With r2SCAN+rVV10, we obtain for Mn3SeS2 (space group P63/mmc) a magnetic moment of 0.00 μB per atom.
With r2SCAN+rVV10, we obtain for Na6BaCl8 (space group Fm-3m) a formation energy of -2.23 eV per atom.
With rev-vdW-DF2, we obtain for Hf2SeBr5 (space group Cm) a density of 6.00 g/cm³, an energy above competing phases of 67 meV/atom and a states at Fermi level of 0.21 per eV per atom.
With rev-vdW-DF2, we obtain for Na3AgTe2 (space group Ibam) a volume of 32.1 Å³ per atom.